First-principles data

At the r2SCAN level, an In atom (bonded to 6 O; to 5 O without the defect; 2.63 Å from the defect) at interstitial H (charge -1; as a hydroxyl; nearest metals Zn at 2.6 Å, In at 2.6 Å, In at 2.7 Å, Ga at 3.0 Å and In at 3.4 Å) in amorphous InGaZnO₄ cooled from the melt at 270 K/ps (remark: such values missed their lab check, which had only other elements; a learned potential made the glass; metals trap two of the electrons, and in HSE06 such forms are almost never as stable as charge +1) shows a ¹¹⁵In quadrupolar coupling constant C_Q of 62 MHz and an electric field gradient asymmetry parameter of 0.85.